First-principles data

HSE06 on r²SCAN geometries run on amorphous indium zinc oxide with an atomic In:Zn ratio of 2:1, In atom (bonded to 6 O; 2.58 Å from the defect) at an O vacancy with one H 4.4 Å away (charge -1; as H on metal; the missing O was bonded to 2 In and 2 Zn; the metals nearest to the vacant site are In at 1.8 Å, In at 2.0 Å, Zn at 2.2 Å, Zn at 3.2 Å and In at 3.5 Å) (remark: such values missed their lab check, which had only other elements; a learned potential made the glass; the structure isn't a minimum in HSE06; it may ionize in a larger cell; metals trap two of the electrons, and in HSE06 such forms are almost never as stable as charge +1) finished: ¹¹⁵In quadrupolar coupling constant C_Q = -133 MHz
LAK on r²SCAN geometries run on amorphous indium zinc oxide with an atomic In:Zn ratio of 1:2, In atom (bonded to 5 O; to 6 O without the defect; 2.27 Å from the defect) at an O vacancy (charge 0; the missing O was bonded to 2 In and 2 Zn; nearest metals Zn at 1.5 Å, Zn at 1.6 Å, In at 2.3 Å, In at 2.6 Å and Zn at 2.9 Å) (remark: such values missed their lab check, which had only other elements; a learned potential made the glass) finished: ¹¹⁵In quadrupolar coupling constant C_Q = -143 MHz
HSE06 on r²SCAN geometries run on amorphous indium zinc oxide with an atomic In:Zn ratio of 5:1, In atom (bonded to 4 O; 3.47 Å from the defect) at an O vacancy holding two H (charge 0; as two H on metals; the missing O was bonded to 3 In; nearest metals In at 1.8 Å, In at 2.2 Å, In at 2.3 Å, In at 3.1 Å and In at 3.3 Å) (remark: such values missed their lab check, which had only other elements; a learned potential made the glass; includes a lasting rearrangement of the glass) finished: ¹¹⁵In quadrupolar coupling constant C_Q = -268 MHz
DFT-r2SCAN run on amorphous indium gallium oxide with an atomic In:Ga ratio of 3:1, In atom (bonded to 6 O; 3.71 Å from the defect) at an O vacancy holding two H (charge +2; as one H on metal and a hydroxyl; the missing O was bonded to 2 In and 2 Ga; nearest metals Ga at 1.8 Å, In at 2.4 Å, Ga at 2.4 Å, In at 2.4 Å and Ga at 3.4 Å) (remark: such values missed their lab check, which had only other elements; a learned potential made the glass) finished: ¹¹⁵In quadrupolar coupling constant C_Q = -281 MHz, η_Q = 0.75
DFT-r2SCAN run on amorphous In-Ga oxide (In:Ga = 2:1), In atom (bonded to 6 O at 2.10 to 2.46 Å), defect-free, quenched sample 6 (remark: such values missed their lab check, which had only other elements; a learned potential made the glass) finished: ¹¹⁵In quadrupolar coupling constant C_Q = 245 MHz, η_Q = 0.74
HSE06 on r²SCAN geometries run on amorphous In2O3, In atom (bonded to 5 O at 2.09 to 2.21 Å), sample 7, generated by quenching, no defect introduced (remark: such values missed their lab check, which had only other elements; a learned potential made the glass) finished: ¹¹⁵In quadrupolar coupling constant C_Q = 202 MHz
DFT-r2SCAN run on amorphous In-Ga-Zn oxide (In:Ga:Zn = 2:3:1), In atom (bonded to 5 O; 2.50 Å from the defect) at interstitial H (charge -1; as a hydroxyl; nearest metals Zn at 2.4 Å, In at 2.5 Å, In at 2.5 Å, Ga at 2.7 Å and Ga at 2.7 Å) (remark: such values missed their lab check, which had only other elements; a learned potential made the glass; metals trap two of the electrons, and in HSE06 such forms are almost never as stable as charge +1) finished: ¹¹⁵In quadrupolar coupling constant C_Q = 131 MHz, η_Q = 0.59
DFT-r2SCAN run on amorphous In-Ga-Zn oxide (In:Ga:Zn = 3:1:1), In atom (bonded to 6 O at 2.03 to 2.64 Å), defect-free, quenched sample 7 (remark: such values missed their lab check, which had only other elements; a learned potential made the glass) finished: ¹¹⁵In quadrupolar coupling constant C_Q = 207 MHz, η_Q = 0.30
DFT-r2SCAN run on In-Ga-Zn oxide (amorphous, 3:2:1 metal atomic ratio), In atom (bonded to 6 O; 3.66 Å from the defect) at interstitial H (charge -1; as H on metal; nearest metals In at 1.8 Å, Ga at 2.0 Å, Zn at 2.0 Å, Ga at 2.8 Å and Ga at 3.1 Å) (remark: such values missed their lab check, which had only other elements; a learned potential made the glass; usually not the lowest form at this charge) finished: ¹¹⁵In quadrupolar coupling constant C_Q = -138 MHz, η_Q = 0.82
HSE06 on r²SCAN geometries run on In-Ga-Zn oxide (amorphous, 10:1:1 metal atomic ratio), In atom (with a share of the trapped electrons; neighbours O at 2.16, 2.22, 2.26 and 2.28 Å; nearest metal In at 2.87 Å; 1.91 Å from the defect) at an O vacancy with one H 2.3 Å away (charge -1; as H on metal; the missing O was bonded to 3 In; the metals nearest to the vacant site are In at 1.5 Å, In at 1.9 Å, In at 2.3 Å, In at 3.1 Å and In at 3.5 Å) (remark: such values missed their lab check, which had only other elements; a learned potential made the glass; it may ionize in a larger cell; metals trap two of the electrons, and in HSE06 such forms are almost never as stable as charge +1; the sign means little, as η is near 1) finished: ¹¹⁵In quadrupolar coupling constant C_Q = 337 MHz, η_Q = 0.90